cubic BN, $\mathrm{V_{N}}$–$\mathrm{H_{i}}$ complex, charge +1, spin 1/2, about C3v symmetry, nucleus: B with 4 N at 1.55 to 1.59 Å, 4.3 Å from the atom with the most spin, mean of 3 alike by DFT-HSE06 (remark: in a test radical the isotropic part was over 25% off the all-electron value) => smallest-magnitude principal value of the ¹¹B hyperfine tensor 5.95 MHz, ¹¹B principal hyperfine component A$_2$ (intermediate in magnitude) 6.08 MHz, ¹¹B principal hyperfine component A$_{zz}$ (largest in magnitude) 8.89 MHz, core-polarization contribution to the ¹¹B isotropic hyperfine coupling constant -0.58 MHz